## Sn8O8(TeO4)(SO4)7 (C2)
r2SCANh results
volume: 13.4 Å³/atom

## LiNbO3-type ZnTiO3
DFT (r2SCAN) results
density: 5.22 g/cm³
energy above competing phases: 35 meV/atom
cohesive energy: 5.55 eV/atom
experimental value: ZnTiO3 (R-3): density 5.12 g/cm³ (298 K)

## MgMo2O7 (P21/c), (11-2) surface
DFT (r2SCAN) results
surface energy: 0.34 J/m2

## chalcopyrite MgSiAs2 (I-42d)
a fit to the RPA's screening (on r2SCAN's bands) results
inverse range of the screening: 1.16 Å⁻¹

## HfNb4Sb4 (I4/m)
DFT (r2SCAN) results
shear modulus: 57 GPa
Young's modulus: 145 GPa

## delafossite AgInO2, (01-12)-oriented surface
the study of adsorption in HSE06 (starting from r2SCAN's structures) results
remark: at this coverage
adsorption energy of OH by HSE06: 1.96 eV

## Cu3TiS4 (P-43m)
DFT (r2SCAN) results
volume: 20.2 Å³/atom

## Cs4SrSn3Se9 (R3)
r2SCAN+rVV10 results
density: 4.71 g/cm³
energy above competing phases: -14 meV/atom
cohesive energy: 3.48 eV/atom

## Bi4SeS5 (C2/m)
r2SCAN+rVV10 results
volume: 28.1 Å³/atom

## Cs2Zn3S4 (Ibam), (001)-oriented surface
r2SCAN+rVV10 results
ionization potential: 2.65 eV

## tetragonal WSi2, (103)-oriented surface
DFT (r2SCAN) results
work function: 4.55 eV
experimental value: WSi2 (I4/mmm): work function 4.62 eV

## AcPt2Al (Pnma)
DFT (r2SCAN) results
formation energy: -1.23 eV/atom